VTaC in Pca2_1, orthorhombic
functional: r2SCAN
average volume per atom: 12.3 Å³ per atom